First-principles data

We ran DFT-r2SCAN on CdZnS2 (P-4m2) and found that its vibrational free energy (50 K) is 35 meV/atom, its vibrational free energy (100 K) is 31 meV/atom, its vibrational free energy (200 K) is 12 meV/atom, its vibrational free energy (298 K) is -18 meV/atom, its vibrational free energy (600 K) is -149 meV/atom and its vibrational free energy (1000 K) is -382 meV/atom.